Calculated properties

[HSE06 hybrid DFT] Ga1 Ni1 Ta1 (F-43m, cubic), (100) facet, terminated by Ni over TaGa, from the bulk band edges: electron affinity (EA) = 4.35 eV
[r2SCAN meta-GGA] In1 O3 Sc1 (R-3, rhombohedral), (01-12) facet, terminated by 2 O over ScIn, from the bulk band edges: electron affinity (EA) = 2.35 eV
[HSE06 hybrid DFT] Ca6 Se8 Zr1 (Fm-3m, cubic), (210) facet, terminated by Se over Ca4Se2, from the bulk band edges: electron affinity (EA) = 2.84 eV
[r2SCAN meta-GGA] Ag2 Ga2 S3 Te1 (C2, monoclinic), (20-1) facet, terminated by S over Ga, from the bulk band edges: electron affinity (EA) = 4.49 eV
[r2SCAN meta-GGA] Ca4 Ge1 N4 (P-1, triclinic), (-113) facet, terminated by CaN over Ca3GeN3, from the bulk band edges: electron affinity (EA) = 1.47 eV
[r2SCAN meta-GGA] Ga7AlO12 (P-1), (001) surface, ending in O over 2 Ga, O and O, from the bulk band edges: electron affinity (EA) = 4.23 eV
[r2SCAN+rVV10] Cd2Zn2TeSe3 (C2), (11-1) surface, ending in Se over CdZn, from the bulk band edges: electron affinity (EA) = 4.55 eV
[HSE06 hybrid DFT] Ni1 O5 Ti2 (Cmcm, orthorhombic), (001) facet, terminated by O over TiO, from the bulk band edges: electron affinity (EA) = 3.57 eV
[r2SCAN meta-GGA] La1 O3 Tm1 (Pnma, orthorhombic), (010) facet, terminated by half a plane of LaO over O, from the bulk band edges (remark: 4f levels left out): electron affinity (EA) = -0.90 eV
[HSE06 hybrid DFT] F6 Pt1 Zn1 (R-3, rhombohedral), (01-12) facet, terminated by half a plane of F over 2 F and ZnPt, from the bulk band edges: electron affinity (EA) = 5.98 eV
[HSE06 hybrid DFT] Cr1 F6 In3 (R-3, rhombohedral), (12-32) facet, terminated by In over F (out of InF2), F, InF (out of InF2), 2 F and F, from the bulk band edges: electron affinity (EA) = 3.11 eV
[r2SCAN meta-GGA] O12 Te1 W3 (P1, triclinic), (100) facet, terminated by 2 O over O and 2 W, from the bulk band edges: electron affinity (EA) = 6.83 eV
[r2SCAN+rVV10] BaCu2Te2 (Pnma), (001) surface, ending in CuTe over Cu, from the bulk band edges: electron affinity (EA) = 3.60 eV
[HSE06 hybrid DFT] Cu1 Ga1 S1 Se1 (Cc, monoclinic), (11-1) facet, terminated by Cu over S and Cu, from the bulk band edges: electron affinity (EA) = 3.90 eV
[r2SCAN meta-GGA] Ag2 Cu1 N4 O12 (P-1, triclinic), (001) facet, terminated by O (out of NO) over O (out of NO), half a plane of O, N (out of NO), N, 2 O, Ag, Cu, Ag, 2 O, N, NO, 4 O, NO, O, NO and O, from the bulk band edges: electron affinity (EA) = 6.21 eV
[HSE06 hybrid DFT] Bi1 Sc1 Se3 (P2_1/m, monoclinic), (10-1) facet, terminated by Se over Se and Sc, from the bulk band edges: electron affinity (EA) = 4.27 eV